Simulation summary

According to HSE06, Bi on the Sb site (BiSb) in AuSb (No. 166) (1/14 substitution) has a mean density of states in a window of roughly ±0.4 eV centred on EF of 0.371 states/eV per atom.
According to LDA, Pb on the Bi site (PbBi) (site 2 of 3) in Sc₃Bi₂Se (No. 12) (1/12 substitution) has a mean density of states in a window of roughly ±0.4 eV centred on EF of 0.436 states/eV per atom.
According to optPBE-vdW, Hf₂Ir₂CoNiAl₂ (No. 115) has a mean density of states in a window of roughly ±0.4 eV centred on EF of 0.529 states/eV per atom, a spin polarization near the Fermi level of 10.55 % and a largest on-site spin moment of 1.020 Bohr magnetons.
According to r²SCAN, the neutral Cu vacancy (VCu) (site 1 of 2) in Cu₄ZnAl₃ (No. 51) (32-atom supercell) has a mean density of states in a window of roughly ±0.4 eV centred on EF of 0.200 states/eV per atom.